{"formula": "In₂Al₅(100) slab", "sg": "No. 12", "case": "4.5 Å film", "xc": "PET-OMat-S (machine-learned potential)", "γ_surf [J/m^2]": 0.8}
{"formula": "SnGe₄STe₄(010) slab", "sg": "No. 8", "case": "6.3 Å film", "xc": "DFT (PBE)", "γ_surf [J/m^2]": 0.3}